| crystal | space group | system | theory | volume [Å³ per atom] |
|---|---|---|---|---|
| MgPdTe | F-43m | - | r2SCAN | 21 |
| Rh₂PdAuNi₄Ge₄ | I4mm, tetragonal | - | r2SCAN+SOC | 13 |
| ordered Mg₂.₅Cd₀.₅Pt₂Au | I4/mmm, tetragonal | - | PET-OMat-S (machine-learned potential) | 17 |
| In3GaSe3S | R3m | at 1 GPa | LDA | 25 |